compound	system	theory	remark	segregation energy from an interstitial site in bulk IrAl (negative if bound) (most stable site) [eV]
interstitial N at the Σ5 (310)[001] symmetric tilt grain boundary in CsCl-type IrAl	one solute atom per 0.85 nm²	RPBE	not checked against measurements	-2.30